Formula & Case & Functional & Remark & log10 of the site-normalised net rate (s⁻¹) at 150 °C, parallel reactions not considered & log10 of the site-normalised net rate (s⁻¹) at 250 °C, parallel reactions not considered & log10 of the site-normalised net rate (s⁻¹) at 350 °C, parallel reactions not considered & log10 of the site-normalised net rate (s⁻¹) at 450 °C, parallel reactions not considered \\
\hline
non-crystalline SiO$_2$ with 4.1 surface OH groups per square nanometer & reaction C2H3O2* + H2O → AcOH + OH* at a full inhibitor layer of acetic acid (bound by AcOH + OH* → C2H3O2* + H2O; 3.4 per nm²), in-plane cell area 1.45 nm², pressure of the gas 10 Pa & transition-state theory on optB88-vdW//r2SCAN+rVV10 & r2SCAN+rVV10 missed its lab check on layers' densities and losses; one patch of a glass that a learned potential made; the loss may only thin the layer; the saddle covers only part of the step; the slab has a lower form & 0.3 & 0.3 & 0.2 & 0.2 \\